First-principles data

Crystal  System  Method  Remark  non-dissociative adsorption energy (negative if bound) [eV]
bare (111) face of copper  tetrakis(dimethylamido)hafnium adsorbed on a full inhibitor layer of CF3COOH (bound by CF3COOH → C2O2F3* + ½ H2; 6.1 per nm²), 1.48 nm² cell  rev-vdW-DF2//r2SCAN+rVV10  not checked against measurements; the adsorbed precursor is ionized, so this holds only at about one per cell  -0.95
amorphous SiO2 with 4.1 OH/nm²  acetylacetone (enol) adsorbed, 1.45 nm² cell  ωB97M-V//r2SCAN+rVV10  not checked against measurements; one patch of a glass that a learned potential made; the slab has a lower form  -1.15
amorphous Al2O3 with 7.2 OH/nm²  MoF6 adsorbed on a full inhibitor layer of acetic acid (bound by AcOH + OH* → C2H3O2* + H2O; 5.4 per nm²), less one molecule per cell,, 1.11 nm² cell  HSE06-D3(BJ)//r2SCAN+rVV10  not checked against measurements; one patch of a glass that a learned potential made; the reference layer relaxed to a lower form; the slab has a lower form  -0.54
Cu2O(100) with 5.6 bridging OH per nm² (a model of copper's native oxide)  butanethiol adsorbed, 1.43 nm² cell  optB88-vdW//r2SCAN+rVV10  not checked against measurements  -0.83
bare (110) face of tungsten  tetrakis(dimethylamido)hafnium adsorbed on a full inhibitor layer of 2,2,6,6-tetramethyl-3,5-heptanedione (enol) (bound by Hthd → C11H19O2* + ½ H2; 1.3 per nm²), less one molecule per cell,, 1.48 nm² cell  r2SCAN+rVV10  not checked against measurements  -3.34
a-Si3N4 with 4.3 NH2/nm² and 4.3 NH/nm²  tetraisopropoxohafnium adsorbed on a full inhibitor layer of acetic acid (bound by AcOH + NH2* → C2H3O2* + NH3; 4.3 per nm²), less one molecule per cell,, 1.16 nm² cell  ωB97M-V//r2SCAN+rVV10  not checked against measurements; crowded by its periodic images; one patch of a glass that a learned potential made; the slab has a lower form  -1.51
bare (0001) face of ruthenium  butanal adsorbed, 1.01 nm² cell  RPBE//r2SCAN+rVV10  not checked against measurements  0.00
bare (110) face of molybdenum  Mo(CO)6 adsorbed on a full inhibitor layer of 1,3-dimethylimidazol-2-ylidene (bound by IMe → C5H7N2* + ½ H2; 2.6 per nm²), 1.54 nm² cell  rev-vdW-DF2//r2SCAN+rVV10  not checked against measurements; the adsorbed precursor has a lower state, perhaps behind a barrier  -0.46